cubic Ba3Bi4O12 (#229) by r2SCAN+rVV10 => minimum plasma energy over polarizations 3.16 eV, median-to-maximum ratio of the plasma frequencies along the three principal axes 1, solar absorptivity of a planar surface 60 %, luminous transmittance in daylight (10 nm film) 85 %, quasi-static Q_LSPR (−ε1/ε2) at 633 nm 0.00, reflectance at 633 nm 5 %
tetragonal Al2GeSe (#122) by r2SCAN+rVV10 => enthalpy of formation -0.42 eV atom⁻¹
Cs5OsTa4OF29 (P1) by r2SCAN+rVV10 => atomic volume 17.1 Å³ per atom
WMoTe2Se2 (P-6m2), (10-11) surface by r2SCAN+rVV10 (remark: may be polar) => surface energy σ 0.99 J m-2
monoclinic Pd8AuGe2 (#12) by r²SCAN => shear modulus 41 GPa, modulus of elasticity 113 GPa
monoclinic La2ThSc3Bi4Sb2 (#12) by r²SCAN => atomic volume 30.8 Å³ per atom
hexagonal Y2Tc3Ru(10-12) surface (#194) by r²SCAN => vacuum work function 3.32 eV
rhombohedral Sc2HfB6 (#166), spin-orbit: if heavy by Ziman's formula (on r2SCAN's electron-phonon coupling, with PBEsol's spin-orbit correction) => (1/ρ)(dρ/dT) of the phonon-limited resistivity at 300 K in r2SCAN with any SOC correction 0.543 % per K